Q: What does HSE06 give for a neutral Ga vacancy defect in tetragonal Au$_4$GaSnSb$_2$ (#139) (relative to the pure elements, supercell of 32 atoms) (remark: doubtful: it includes the strain energy of another functional's geometry)?
A: The formation energy is 0.8 eV.

Q: What does r2SCAN give for a neutral Co antisite on the Pt site in tetragonal TiCo$_2$Pt (#123) (relative to the pure elements, supercell of 32 atoms) (remark: doubtful: the cells may be in different spin or electronic states, so their differences needn't come from the stated change)?
A: The formation energy is -0.9 eV.

Task: estimate the HSE06 result for a neutral Se-on-Ti antisite in a sheet of Zr2TiSe6 (36-atom cell, from the pure elements) (remark: doubtful: it includes the strain energy of another functional's geometry).
Answer: formation energy 4.9 eV

Q: What does HSE06 give for a neutral Mn-on-Fe antisite in MnFeB2 (Amm2) (24-atom cell, from the pure elements) (remark: doubtful: it includes the strain energy of another functional's geometry)?
A: The formation energy is 0.3 eV.

Q: What does MACE-MPA-0 (machine-learned potential) give for a neutral vanadium antisite on the Mo site (next to 6 Te) in trigonal Mo$_2$V$_2$S$_5$Te$_3$ (#156) (relative to the pure elements, supercell of 36 atoms) (remark: doubtful: it includes the strain energy of another functional's geometry)?
A: The formation energy is 0.0 eV.

Task: estimate the PBEsol result for a neutral Sr vacancy defect (site 1 of 2) in tetragonal BaSr$_3$S$_4$ (#123) (relative to the pure elements, supercell of 32 atoms).
Answer: formation energy 7.6 eV

Q: What does rVV10 give for a neutral Se antisite on the W site (site 2 of 2) in trigonal W$_2$CrS$_4$Se$_2$ (#156) (relative to the pure elements, supercell of 36 atoms) (remark: doubtful)?
A: The formation energy is 5.8 eV.

Q: What does r²SCAN-L give for a neutral Ca antisite on the Ba site (site 1 of 2) in trigonal Ba$_3$CaFe$_2$O$_9$ (#164) (relative to the pure elements, supercell of 30 atoms) (remark: doubtful: it includes the strain energy of another functional's geometry)?
A: The formation energy is 0.5 eV.

Task: estimate the r2SCAN result for a neutral interstitial B atom in 312 MAX phase Hf$_3$C$_2$Sn (relative to the pure elements, supercell of 36 atoms).
Answer: formation energy 2.9 eV

Q: What does HSE06 give for a neutral Cu vacancy defect in orthorhombic ScCu$_2$Si (#63) (relative to the pure elements, supercell of 32 atoms) (remark: doubtful: it includes the strain energy of another functional's geometry)?
A: The formation energy is 1.3 eV.

Task: estimate the r²SCAN+D3(BJ)-ATM result for a neutral Ga vacancy defect in trigonal RbGaBiH (#156) (relative to the pure elements, supercell of 36 atoms) (remark: doubtful).
Answer: formation energy 1.4 eV

Q: What does vdW-DF3-opt2 give for a neutral Se antisite on the Sn site in a sheet of TaSn$_2$Se$_6$ (relative to the pure elements, supercell of 27 atoms) (remark: doubtful: it includes the strain energy of another functional's geometry)?
A: The formation energy is 1.5 eV.

Q: What does r2SCAN give for a neutral Si antisite on the Pt site (site 2 of 3) in tetragonal Y$_2$Pt$_4$Ge$_3$Si (#115) (relative to the pure elements, supercell of 30 atoms)?
A: The formation energy is 1.2 eV.

Task: estimate the r2SCAN result for a neutral Zn interstitial in Zr4Zn2In5 (P2/m) (33-atom cell, from the pure elements).
Answer: formation energy 0.8 eV

Task: estimate the N12 result for a neutral Ge vacancy defect in tetragonal Ti$_4$GeSi (#124) (relative to the pure elements, supercell of 24 atoms).
Answer: formation energy 3.3 eV

Q: What does r2SCAN give for a neutral O vacancy defect (site 4 of 4) in monoclinic Sc$_2$TaNbO$_8$ (#3) (relative to the pure elements, supercell of 24 atoms)?
A: The formation energy is 7.1 eV.